Computed values

| formula | case | method | remark | result |
|---|---|---|---|---|
| Mo(110), with half a layer of O in threefold hollows (2×1) | reaction H2S → SH* + H* (dissociative adsorption), 1.12 nm² cell | r2SCAN+rVV10 | - | R(H-S) in the transition-state geometry, bond broken 1.50 Å; lower bound on ν‡ (imaginary mode, absolute value) 721 cm-1 |
| clean Ru(0001) | reaction C4H9S* + H2O → BuSH + OH* at a full inhibitor layer of butanethiol (bound by BuSH → C4H9S* + ½ H2; 5.7 per nm²), 1.57 nm² cell | r2SCAN+rVV10 | - | dTS(H–S) of the bond formed in the reaction 1.37 Å; O–H separation at the saddle point for the bond that breaks 1.80 Å; S-Ru interatomic distance at the TS geometry (min. of 3 bonds broken in the reaction) 2.29 Å; longest of the 3 scissile S–Ru bond lengths in the TS geometry 2.94 Å; lower limit on the imaginary-mode wavenumber at the TS 163 cm-1; zero-point vibrational energy (ZPVE) correction to the transition-state energy vs separated reactants 0.03 eV |
| clean Cu(111) | reaction C4H9S* + NH3 → BuSH + NH2* at a full inhibitor layer of butanethiol (bound by BuSH → C4H9S* + ½ H2; 6.1 per nm²), 1.48 nm² cell | r2SCAN+rVV10 | - | dTS(H–S) of the bond formed in the reaction 1.42 Å; N–H separation at the saddle point for the bond that breaks 1.71 Å; S-Cu interatomic distance at the TS geometry (min. of 3 bonds broken in the reaction) 2.37 Å; longest of the 3 scissile S–Cu bond lengths in the TS geometry 3.09 Å; lower limit on the imaginary-mode wavenumber at the TS 160 cm-1; zero-point vibrational energy (ZPVE) correction to the transition-state energy vs separated reactants -0.03 eV |
| model native oxide of Mo: a-MoO₃, 4.1 OH nm⁻² | reaction C4H9S* → C4H8 + SH* at a full inhibitor layer of butanethiol (bound by BuSH + OH* → C4H9S* + H2O; 4.1 per nm²), 1.46 nm² cell | r2SCAN+rVV10 | its electronic state is in doubt; may be too low, as electrons probably enter the slab's coarsely sampled conduction band; one patch of a glass that a learned potential made | dTS(H–S) of the bond formed in the reaction 1.47 Å; S–C separation at the saddle point for the bond that breaks 1.85 Å; C–H separation at the saddle point for the bond that breaks 1.70 Å; lower limit on the imaginary-mode wavenumber at the TS 1036 cm-1; ΔZPE‡ -0.19 eV |